{"formula": "Ba2F6Zn", "sg": "#139", "case": "-3% biaxial strain in the (110) plane", "xc": "DFT-r2SCAN", "energy relative to the unstrained structure [meV per atom]": 8.869, "mean in-plane stress (negative in compression) [GPa]": -2.947}
{"formula": "HgMg2Te4Zn", "sg": "#25", "xc": "vdW-DF-cx", "remark": "doubtful: it includes the strain energy of another functional's geometry", "relative energy vs. Pm ordering [meV per atom]": 2.993}
{"formula": "C9H8ClNO3", "sg": "P-1", "case": "at 3 GPa", "xc": "HSE06+D3", "calculated VBM–CBM gap [eV]": 3.98}
{"formula": "rocksalt silver(I) fluoride", "sg": "#225", "xc": "DFT-r2SCAN", "electronic DOS in a window of about ±0.2 eV centered on the Fermi energy [states/eV per atom]": 0.504, "average electron speed at the Fermi level [10⁵ m/s]": 1.536}
{"formula": "AsBiLaLu", "sg": "#160", "xc": "MACE-MPA-0 (machine-learned potential)", "volume per atom [A^3/atom]": 29.6}
{"formula": "Co2O3Sr", "sg": "#65", "xc": "DFT-r2SCAN", "volume per atom [A^3/atom]": 13.0}
{"formula": "beta-MoGe2", "sg": "I4/mmm", "case": "+1.2% biaxial strain in the (100) plane", "measured": "unstrained MoGe2 (phase not stated): band gap = 0 eV (metallic, no gap)", "xc": "DFT-HSE06", "calculated VBM–CBM gap [eV]": 0.00}
{"formula": "CoH6NaPb", "sg": "#8", "xc": "DFT-r2SCAN", "volume per atom [A^3/atom]": 10.5}
{"formula": "PtW8", "sg": "#139", "case": "at 4 GPa", "xc": "GAM", "electronic DOS in a window of about ±0.2 eV centered on the Fermi energy [states/eV per atom]": 0.745}
{"formula": "VTaS4", "sg": "Pnc2", "xc": "DFT-HSE06", "electronic DOS in a window of about ±0.4 eV centered on the Fermi energy [states/eV per atom]": 0.474}
{"formula": "CoGe2V", "sg": "#129", "case": "-0.5% biaxial strain in the (001) plane", "xc": "HISS", "volume per atom [A^3/atom]": 13.0}
{"formula": "Mg3Se7Zn4", "sg": "#160", "xc": "DFT-r2SCAN", "harmonic mean of the directional hole effective masses [m_e]": 0.447, "modulus of rigidity (Hill average) [GPa]": 23.09, "E_VRH [GPa]": 61.08, "elastic constant C11 [GPa]": 95.04, "elastic constant C12 [GPa]": 40.96}